First-principles data

Ba3ZrHf2O9 in No. 123, +3% strain applied along the [001] axis by DFT-LDA (remark: doubtful) → hole effective mass (harmonic mean over directions) 1.232 m0